the RPA on formation and cohesion (on PBEsol's orbitals) run on orthorhombic LiRuGe [Cmcm] finished: random-phase-approximation (RPA) formation energy = -0.29 eV atom⁻¹, RPA cohesive energy = 4.17 eV atom⁻¹
r²SCAN+D3 run on RbAgCl3 [I4/mmm] finished: E_form = -1.4 eV atom⁻¹